First-principles data

Q: What does r2SCAN meta-GGA give for ScMn2 (space group Cmcm, orthorhombic)?
A: The atomic volume is 16.7 Å3/atom.

Task: estimate the PBEsol, at 300 K with vibrations result for ErZnGa (space group P6_3mc, hexagonal).
Answer: finite-temperature volume V at 300 K (DFT-PBEsol, vibrations included) 19.04 Å3/atom